DFT results

monoclinic ordered Mg0.25Zn0.75O (No. 8)
functional: HSE06, on the structure from r²SCAN
optical dielectric constant ε_∞ calculated with HSE06: 3.47

hexagonal Au2InGa2 (No. 194)
functional: r2SCAN
formation energy per atom: -0.26 eV atom⁻¹

La11V4O26 (P-1)
functional: HSE06
calculated direct band gap: 0.18 eV

Cu3TiTe4 (P-43m)
functional: r²SCAN+rVV10
calculated E_g: 0.00 eV

CuIn3Se5 (P1)
functional: r²SCAN+rVV10
formation energy per atom: -0.61 eV atom⁻¹

Ba2LaPt (P4/nmm)
functional: r2SCAN
total magnetic moment per atom: 0.03 μB/atom

half-Heusler TiPtGe (No. 216), temperature: 300
functional: Boltzmann equation in PET-OMat, on a structure that the potential relaxed and DFT didn't
relative coherence contribution to the lattice thermal conductivity at 300 K (BTE, machine-learned potential): 1.03 %
four-phonon scattering fraction for heat-carrying phonons at 300 K (BTE, MLIP): 3.6 %
Λ at κ_cum/κ_L = 0.5 (MLP-based phonon BTE, 300 K): 130.8 nm
aa component of the lattice thermal conductivity tensor at 300 K (phonon Boltzmann equation, ML interatomic potential): 21.45 W/mK
bb component of the lattice thermal conductivity tensor at 300 K (BTE with MLIP force constants): 21.45 W/mK
lattice thermal conductivity κ_L in the c direction at 300 K from the phonon BTE with a machine learning interatomic potential: 21.45 W/mK

(0001) rhombohedral Cs2LiGa3F12 surface (No. 166)
functional: r2SCAN
ionization energy: 6.90 eV